First-principles data

Formula & Space group & Case & Method & Remark & Result \\
\hline
tetragonal RuLaCa$_2$Sr & P4/mmm, tetragonal & neutral antisite lanthanum on the ruthenium sublattice, 30-atom cell & DFT-r2SCAN & - & density of states within about 0.4 eV of the Fermi level 0.831 states/eV per atom \\
TaSi2 & P3212 & Co substituting for Ta, 1 in 9 & r2SCAN+rVV10 & - & density of states within about 0.4 eV of the Fermi level 0.301 states/eV per atom \\
Mg$_{6}$LaSc & P4/mmm, No. 123 & neutral antisite Sc on the Mg sublattice (next to 2 La, 10 Mg and 2 Sc), periodic cell with 32 atoms & DFT-PBEsol & - & density of states within about 0.4 eV of the Fermi level 0.660 states/eV per atom \\
Sr3Mg3Ga8 & C2/m & Sn substituting for Ga (5-fold site), 1 in 16 & DFT-r2SCAN & - & density of states within about 0.4 eV of the Fermi level 0.295 states/eV per atom \\
CaAuBi2 & P4/nmm & neutral Au vacancy, 32-atom cell & DFT-r2SCAN & - & density of states within about 0.4 eV of the Fermi level 0.523 states/eV per atom \\
monoclinic Al$_3$AuLa$_3$ & C2/m, monoclinic & - & DFT (LDA) & - & density of states within about 0.4 eV of the Fermi level 0.683 states/eV per atom \\
fluorite-type platinum dialuminide & Fm$\bar{3}$m, cubic & - & HSE12s & - & density of states within about 0.4 eV of the Fermi level 0.340 states/eV per atom \\
orthorhombic BiSn$_2$Au$_2$Ag$_8$Sb$_3$ & Fmm2, orthorhombic & - & rMS-RPBEl & - & density of states within about 0.4 eV of the Fermi level 0.345 states/eV per atom \\
rhombohedral PtRh$_3$Sr$_2$ & R$\bar{3}$m, rhombohedral & neutral antisite rhodium on the platinum sublattice, 24-atom cell & DFT-HSE06 & - & density of states within about 0.4 eV of the Fermi level 0.560 states/eV per atom \\
tetragonal In$_3$Au$_4$Sb & I4/mmm, tetragonal & - & TM & doubtful & density of states within about 0.4 eV of the Fermi level 0.346 states/eV per atom \\
rhombohedral Cr$_7$Ge & R$\bar{3}$m, rhombohedral & close pair & DFT (LDA) & - & density of states within about 0.4 eV of the Fermi level 0.778 states/eV per atom; net spin moment of the cell 0.000 μB; largest spin moment on one atom 0.000 μB \\
tetragonal GaNiScLu & I4/mmm, tetragonal & - & BEEF-vdW & - & density of states within about 0.4 eV of the Fermi level 0.619 states/eV per atom \\
hexagonal Al$_3$NiTi$_2$ & P6$_3$/mmc, hexagonal & - & DFT-PBEsol & - & density of states within about 0.4 eV of the Fermi level 0.926 states/eV per atom; spin polarisation near the Fermi level -7.08 %; largest spin moment on one atom 0.496 μB \\
rhombohedral Ir$_2$La$_3$ & R$\bar{3}$, rhombohedral & - & WC & - & density of states within about 0.4 eV of the Fermi level 0.800 states/eV per atom \\
AuBi2As & R3m & Sn substituting for Bi (site 1 of 2), 12.5% Sn & OFR2 & - & density of states within about 0.4 eV of the Fermi level 0.463 states/eV per atom \\
hP12-tungsten diboride & P6$_3$/mmc, hexagonal & lithium substituting for tungsten, 1 in 16 & DFT-PBEsol & - & density of states within about 0.4 eV of the Fermi level 0.259 states/eV per atom \\
trigonal Ru$_6$MoW & P$\bar{3}$m1, trigonal & neutral antisite molybdenum on the tungsten sublattice, 48-atom cell & r2SCAN+SOC & - & density of states within about 0.4 eV of the Fermi level 0.970 states/eV per atom \\
trigonal Pt$_2$Ta$_2$ZrSe$_{10}$ & P3m1, trigonal & neutral vacant tantalum site (site 2 of 2), 45-atom cell & vdW-DF2 & - & density of states within about 0.4 eV of the Fermi level 0.332 states/eV per atom \\
tetragonal MoSc$_2$Si$_2$ & P4/mbm, tetragonal & - & DFT-r2SCAN & - & density of states within about 0.4 eV of the Fermi level 0.567 states/eV per atom \\
rhombohedral Rh$_3$IrCa$_2$ & R$\bar{3}$m, rhombohedral & manganese substituting for iridium, 1 in 4 & r2SCAN+rVV10 & - & density of states within about 0.4 eV of the Fermi level 0.815 states/eV per atom; spin polarisation near the Fermi level -4.17 %; net spin moment of the cell 5.451 μB; largest spin moment on one atom 3.935 μB \\
Y3ZnGa2 & P-3m1 & - & DFT-r2SCAN & - & density of states within about 0.4 eV of the Fermi level 0.513 states/eV per atom \\
rhombohedral Ni$_4$SrO$_8$ & R$\bar{3}$m, rhombohedral & - & DFT-r2SCAN & - & density of states within about 0.4 eV of the Fermi level 0.495 states/eV per atom; spin polarisation near the Fermi level 41.66 %; largest spin moment on one atom 1.455 μB \\
orthorhombic PdNbSi & Pnma, orthorhombic & vanadium substituting for niobium, 25% V & DFT-PBEsol & - & density of states within about 0.4 eV of the Fermi level 0.641 states/eV per atom \\
AlB2-type Ga$_2$Ba & P6/mmm, hexagonal & - & r2SCAN+D3(BJ) & - & density of states within about 0.4 eV of the Fermi level 0.512 states/eV per atom \\